CsTl2PaI8 (P2/m) was studied in r2SCAN+rVV10, where its occupation n_5f per Pa atom equals 1.7, its band center ε_5f − E_VBM of occupied Pa states equals -1.64 eV, its occupation n_5p per I atom equals 5.2 and its band center ε_5p − E_VBM of occupied I states equals -1.84 eV.
orthorhombic Ta₁₄NbRu (Cmmm, #65) was studied in r2SCAN, where its Fermi-level DOS including spin-orbit effects equals 1.07 per eV per atom and its cohesive energy E_c including the spin-orbit interaction equals 7.43 eV per atom.
tetragonal LuCmV₂O₈ (I4̄m2, #119) was studied in r2SCAN shifted to the HSE06 gap, where its refractive index n (λ → ∞) equals 2.06, its high-frequency relative permittivity equals 4.26, its n(589 nm) equals 2.12, its Δn(λ → ∞) equals 0.146, its refractive-index anisotropy at 589 nm equals 0.156 and its Abbe's number equals 29.
Within r2SCAN, TaV2Fe3 (P4/mmm) is found to have a Fermi-level DOS including spin-orbit effects of 0.69 per eV per atom and a cohesive energy E_c including the spin-orbit interaction of 5.14 eV per atom.
trigonal NbVGaC (P3̄m1, #164) was studied in r2SCAN, where its spectral reflectance R(λ) at 450 nm equals 48 %, its spectral reflectance R(λ) at 550 nm equals 49 %, its spectral reflectance R(λ) at 633 nm equals 49 % and its spectral reflectance R(λ) at 650 nm equals 48 %.
NbS2ICl (P-1) was studied in HSE06, where its theoretical bandgap energy equals 2.31 eV.
cubic MnPtCuGa (F4̄3m, #216) was studied in r2SCAN with spin–orbit coupling, where its manganese orbital moment m_orb for S ∥ a equals 0.018 μB and its platinum orbital moment m_orb for S ∥ a equals 0.023 μB.
Within r2SCAN+rVV10, orthorhombic Mg₅BiSb₂ (Immm, #71) is found to have an average interband ε₂ between 800 and 2500 nm of 15.
orthorhombic Y₂PdGe (Amm2, #38) was studied in r2SCAN, where its ε″ (interband, 0.5 eV) equals 21, its ε″ (interband, 0.75 eV) equals 29, its ε″ (interband, 1 eV) equals 30, its ε″ (interband, 1.25 eV) equals 28, its ε″ (interband, 1.5 eV) equals 22 and its ε″ (interband, 2 eV) equals 17.
Within r2SCAN, hexagonal MoCrIr₆ (P6̄m2, #187) is found to have an absolute value of eQV_zz/h at the chromium nucleus of 1.33 MHz and a highest ν_NQR(Cr) of 0.666 MHz.
triclinic Ag₅HgCl₁₂ (P1̄, #2) was studied in r2SCAN+rVV10, where its electron effective mass at 10° from c* equals 14 mₑ and its electron effective mass along a direction 6° from [110] equals 21 mₑ.
Within r2SCAN, hexagonal Mg₄Ni₂GaAl (P6̄m2, #187) is found to have an occupation n_3d per Ni atom of 9.0, a band center ε_3d − E_F of occupied Ni states of -1.77 eV, an occupation n_4s per Ga atom of 1.5, a band center ε_4s − E_F of occupied Ga states of -6.49 eV, an occupation n_4p per Ga atom of 3.2 and a band center ε_4p − E_F of occupied Ga states of -2.69 eV.
monoclinic Y₂Sc₃Cu₂ (C2/m, #12) was studied in r2SCAN, where its formation energy equals -0.11 eV per atom.
Within r2SCAN, hexagonal Sr₃Ru(CN)₃ (P6₃/m, #176) is found to have a d ln μ/d ln V of the magnetic moment μ of 0.26 and a K of 62.0 GPa.
BaSrZn4 (Imm2) was studied in r2SCAN, where its mean atoms-in-molecules (AIM) charge on Ba equals 1.08 e, its mean atoms-in-molecules (AIM) charge on Sr equals 1.30 e and its mean atoms-in-molecules (AIM) charge on Zn equals -0.60 e.
Within r2SCAN, orthorhombic Mg₃Ga₆Al (Immm, #71) is found to have a modulus of rigidity of 13.7 GPa, a Young's modulus of 38.0 GPa, a lateral contraction ratio ν of 0.39, a D_calc of 4.66 g cm⁻³, a K of 55.8 GPa and a universal anisotropy of 2.3.